Computed values

PET-OMat-S (machine-learned potential) gives a palladium substitutional on ruthenium (Pd_Ru) in Ca2RuIr3Si4 (P-4m2, no. 115) (1/4 substitution) a substitution energy of -0.4 eV.
TPSS gives Pb2CdSeTe2 (C2/m) (remark: doubtful: it includes the strain energy of another functional's geometry) an E_form of -0.4 eV per atom.
r2SCAN+D3(BJ) predicts that a bismuth substitutional on selenium (Bi_Se) (site 3 of 6) in In5Ga3Te2Se6 (P1, no. 1) (1/12 substitution) has a unit-cell parameter a of 4.018 Å, a length of lattice vector b of 8.730 Å, a lattice constant c of 14.02 Å, an avg. dopant–NN distance (3 neighbors) of 2.797 Å and a volumetric strain based on volume per atom of 1.135 %.
r2SCAN gives CrMo3Fe16Rh4 (P-43m, no. 215) (remark: doubtful) a mean density of states in a window of roughly ±0.4 eV centred on EF of 0.825 states/eV per atom, a near-EF spin polarization of -27.11 %, a largest atomic spin magnetic moment of 3.183 μ_B and a formation energy referenced to the F-43m phases of CrFe4Rh and MoFe4Rh of -3.290 meV per atom.
PBE0 predicts that GaBiS2 (R-3m, no. 166) has a calculated bandgap of 0.4 eV.
TASK predicts that the (100) surface of Co2N (Pnnm) (4.2 Å film) (remark: doubtful: the average over energy may be far from the value at the Fermi level itself, and can even change the other way) has a mean density of states in a window of roughly ±0.2 eV centred on EF of 0.922 states/eV per atom.
HISS gives GeSi5 (P21/m) a calculated bandgap of 1.4 eV.
r2SCAN-L gives neutral silicon on the carbon site (Si_C) (next to 1 C) in GeSi8C3 (Pmm2, no. 25) (simulation box of 24 atoms) a mean density of states in a window of roughly ±0.4 eV centred on EF of 0.075 states/eV per atom.
PBEsol predicts that a neutral praseodymium-site vacancy (V_Pr) in PrRu2Ge2 (I4/mmm, no. 139) (supercell size: 25 atoms, reference: pure elements) has an energy of formation of 4.8 eV.
r2SCAN+rVV10 gives a cobalt substitutional on copper (Co_Cu) in tetra-auricupride (AuCu) (1/16 substitution) a mean density of states in a window of roughly ±0.4 eV centred on EF of 0.302 states/eV per atom, a total spin magnetic moment of the cell of 2.087 μ_B and a largest atomic spin magnetic moment of 2.124 μ_B.
HSEsol gives a two-dimensional crystal of HfPtS3Se (remark: doubtful) an electron affinity χ of 5.0 eV.
PBEsol gives a copper substitutional on aluminum (Cu_Al) (site 2 of 2) in D022 niobium trialuminide (1/27 substitution) a mean density of states in a window of roughly ±0.4 eV centred on EF of 0.261 states/eV per atom.
HSE06 gives a (10-10)-oriented Sr2Zn6Ga3 surface (P-62m, no. 189) (6.7 Å thin film) a workfunction of 3.4 eV.
PBEsol predicts that the neutral copper interstitial (Cu_i) in ScMnF5 (C2/c, no. 15) (supercell size: 28 atoms, reference: pure elements) has an energy of formation of 2.9 eV.
PET-MAD-S 1.6+D3(BJ) (machine-learned potential) gives CsClF (I4/mmm) a lowest optical phonon frequency at Γ (imaginary shown as negative) of 36.27 cm-1.
LDA gives Heusler FeCo2Ge a mean density of states in a window of roughly ±0.4 eV centred on EF of 1.201 states/eV per atom, a near-EF spin polarization of -66.17 % and a largest atomic spin magnetic moment of 2.733 μ_B.